Simulation summary

At the B2GP-PLYP-D3(BJ)//ωB97X-D3(BJ) level, gaseous WHCl (name: chlorohydridotungsten) (remark: not checked against measurements) shows a vertical IP of 8.30 eV, an IP_ad of 8.11 eV, a vertical electron affinity EA_v of 0.88 eV, an adiabatic electron affinity (EA_a) of 1.33 eV and an E(neutral) − E(anion) at the anion's equilibrium geometry of 1.91 eV.

According to ωB97M-V//ωB97X-D3(BJ), gaseous ScH(NHMe)2 (name: hydridobis(methylamido)scandium) (remark: not checked against measurements) has a vertical IP of 8.57 eV, an ionization energy (adiabatic, cation rearranged) of 6.56 eV, an adiabatic electron affinity (EA_a) of 0.15 eV and an E(neutral) − E(anion) at the anion's equilibrium geometry of 0.46 eV.

At the B2GP-PLYP-D3(BJ)//ωB97X-D3(BJ) level, gaseous MoBr3 (name: molybdenum tribromide) (remark: not checked against measurements) shows a vertical IP of 8.56 eV, an IP_ad of 8.45 eV, a vertical electron affinity EA_v of 1.96 eV, an adiabatic electron affinity (EA_a) of 2.58 eV and an E(neutral) − E(anion) at the anion's equilibrium geometry of 3.12 eV.

According to B2GP-PLYP-D3(BJ)//ωB97X-D3(BJ), gaseous SiH(NH2) (name: amidohydridosilicon) (remark: not checked against measurements) has a vertical IP of 8.74 eV and an IP_ad of 8.34 eV.